First-principles data

MoO2(C2H5)F(ads) → MoO2(C2H4)F(ads) + H(ads) on the Mo(110) surface
functional: harmonic transition-state theory on RPBE//rev-vdW-DF2
log10 of the forward rate constant in s⁻¹ (200 °C): 6.3
log10 of the forward rate constant in s⁻¹ (300 °C): 7.4
log10 of the forward rate constant in s⁻¹ (400 °C): 8.2
log10 of the backward rate constant in s⁻¹ (300 °C, per site at unit coverages): 2.3

reaction cyclo[C(CHCH3)CHCHCHCHCH]* → cyclo[C(CHCH2)CHCHCHCHCH]* + H* on Ru(0001) precovered with 2.0 CN per nm², supercell area of 1.02 nm²
functional: harmonic transition-state theory on optB88-vdW//rev-vdW-DF2
remark: the same calculation in rev-vdW-DF2 missed its lab check on clean surfaces' barriers
log10 of the forward rate constant in s⁻¹ (200 °C): 5.7
log10 of the forward rate constant in s⁻¹ (300 °C): 7.0
log10 of the forward rate constant in s⁻¹ (400 °C): 7.9
log10 of the backward rate constant in s⁻¹ (300 °C, per site at unit coverages): 4.5